Simulation summary

| Formula | Case | Functional | Remark | Core-level Ru 3d5/2 binding-energy shift (relative to the substrate's own line) [eV] |
|---|---|---|---|---|
| clean RuAl(110) | surface Ru atom (bonded to H, 6 Al and 4 Ru; 0.1 Å above the adsorbate-free surface's top heavy atom) beside reacted AlHMe2 (split into C2H6Al (on Ru) and H (on Ru)), coverage = 1.00/nm2 | RPBE ΔSCF on r2SCAN+rVV10 geometries | its lab check passed, but had no case like this; other products may be lower | -0.06 |